DFT results

rubidium tetracyanoplatinate(II) (Rb2Pt(CN)4) (Imma, no. 74) was studied in r2SCAN, where its bulk over shear modulus equals 3.11, its longitudinal sound speed equals 2.82 km/s, its transverse sound speed equals 1.34 km/s, its mean sound speed equals 1.50 km/s, its Debye temperature equals 162 K and its minimum lattice thermal conductivity equals 0.40 W/(m K).

Within r2SCAN, Sr3Zr2Nb2O12 (R-3m) is found to have a bulk over shear modulus of 1.84, a longitudinal sound speed of 7.78 km/s, a transverse sound speed of 4.37 km/s, a mean sound speed of 4.86 km/s, a Debye temperature of 600 K and a minimum lattice thermal conductivity of 1.6 W/(m K).

Within r2SCAN, Zr5Ge2Bi2 (Cmce) (remark: metallic, and in good metals electrons carry most of the heat) is found to have a bulk over shear modulus of 2.95, a longitudinal sound speed of 4.23 km/s, a transverse sound speed of 2.04 km/s, a mean sound speed of 2.30 km/s, a Debye temperature of 244 K and a minimum lattice thermal conductivity of 0.59 W/(m K).

Within r²SCAN+rVV10, C8H12Br4 (P2_1/c, no. 14) is found to have a bulk over shear modulus of 2.17, a longitudinal sound speed of 2.85 km/s, a transverse sound speed of 1.52 km/s, a mean sound speed of 1.70 km/s, a Debye temperature of 223 K and a minimum lattice thermal conductivity of 0.64 W/(m K).

Within r2SCAN, Ca3Co3N5 (P-1, no. 2) is found to have a bulk over shear modulus of 2.11, a longitudinal sound speed of 6.61 km/s, a transverse sound speed of 3.56 km/s, a mean sound speed of 3.98 km/s, a Debye temperature of 506 K and a minimum lattice thermal conductivity of 1.4 W/(m K).

LaNi4Zn (Cmmm) was studied in r2SCAN (remark: metallic, and in good metals electrons carry most of the heat), where its bulk over shear modulus equals 2.44, its longitudinal sound speed equals 4.97 km/s, its transverse sound speed equals 2.56 km/s, its mean sound speed equals 2.87 km/s, its Debye temperature equals 350 K and its minimum lattice thermal conductivity equals 0.94 W/(m K).

La3CoSn7 (Amm2, no. 38) was studied in r2SCAN (remark: metallic, and in good metals electrons carry most of the heat), where its bulk over shear modulus equals 1.74, its longitudinal sound speed equals 3.93 km/s, its transverse sound speed equals 2.24 km/s, its mean sound speed equals 2.49 km/s, its Debye temperature equals 248 K and its minimum lattice thermal conductivity equals 0.52 W/(m K).

RuPS (P2_1/c, no. 14) was studied in r2SCAN, where its bulk over shear modulus equals 1.43, its longitudinal sound speed equals 7.69 km/s, its transverse sound speed equals 4.63 km/s, its mean sound speed equals 5.12 km/s, its Debye temperature equals 617 K and its minimum lattice thermal conductivity equals 1.5 W/(m K).

Within r²SCAN+rVV10, germanium(II) sulfide (GeS) (P3m1, no. 156) is found to have a bulk over shear modulus of 1.52, a longitudinal sound speed of 3.64 km/s, a transverse sound speed of 2.16 km/s, a mean sound speed of 2.39 km/s, a Debye temperature of 247 K and a minimum lattice thermal conductivity of 0.54 W/(m K).

Within r2SCAN, CuAu6Zn5 (Cmmm, no. 65) (remark: metallic, and in good metals electrons carry most of the heat) is found to have a bulk over shear modulus of 6.80, a longitudinal sound speed of 3.43 km/s, a transverse sound speed of 1.20 km/s, a mean sound speed of 1.37 km/s, a Debye temperature of 164 K and a minimum lattice thermal conductivity of 0.52 W/(m K).

Within r2SCAN, VCoNiPt (Pmmm, no. 47) (remark: metallic, and in good metals electrons carry most of the heat) is found to have a bulk over shear modulus of 1.70, a longitudinal sound speed of 5.52 km/s, a transverse sound speed of 3.17 km/s, a mean sound speed of 3.52 km/s, a Debye temperature of 453 K and a minimum lattice thermal conductivity of 1.2 W/(m K).

Ca2YZn6 (P6/mmm, no. 191) was studied in r2SCAN (remark: metallic, and in good metals electrons carry most of the heat), where its bulk over shear modulus equals 2.26, its longitudinal sound speed equals 4.14 km/s, its transverse sound speed equals 2.19 km/s, its mean sound speed equals 2.44 km/s, its Debye temperature equals 264 K and its minimum lattice thermal conductivity equals 0.63 W/(m K).

Within r²SCAN+rVV10, Ni2SnTe2 (P6_3/mmc, no. 194) (remark: metallic, and in good metals electrons carry most of the heat) is found to have a bulk over shear modulus of 2.18, a longitudinal sound speed of 3.44 km/s, a transverse sound speed of 1.83 km/s, a mean sound speed of 2.05 km/s, a Debye temperature of 222 K and a minimum lattice thermal conductivity of 0.53 W/(m K).

Within r2SCAN, YbMnSi (Pnma, no. 62) (remark: metallic, and in good metals electrons carry most of the heat) is found to have a bulk over shear modulus of 1.31, a longitudinal sound speed of 4.29 km/s, a transverse sound speed of 2.64 km/s, a mean sound speed of 2.91 km/s, a Debye temperature of 324 K and a minimum lattice thermal conductivity of 0.74 W/(m K).

Within r2SCAN, Y2Co2In (Immm, no. 71) (remark: metallic, and in good metals electrons carry most of the heat) is found to have a bulk over shear modulus of 2.01, a longitudinal sound speed of 4.23 km/s, a transverse sound speed of 2.32 km/s, a mean sound speed of 2.58 km/s, a Debye temperature of 280 K and a minimum lattice thermal conductivity of 0.66 W/(m K).

C10H16Cl2N4 (C2/c, no. 15) was studied in r²SCAN+rVV10, where its bulk over shear modulus equals 2.49, its longitudinal sound speed equals 3.98 km/s, its transverse sound speed equals 2.04 km/s, its mean sound speed equals 2.28 km/s, its Debye temperature equals 321 K and its minimum lattice thermal conductivity equals 1.0 W/(m K).